Computed values

Formula  Space group  Theory  Remark  Excess enthalpy over a mechanical mixture of P4/nmm LaSnO and P4/nmm LaPbO [meV atom⁻¹]
La2SnPbO2  P4mm  rev-vdW-DF2  doubtful: it includes the strain energy of another functional's geometry  3.282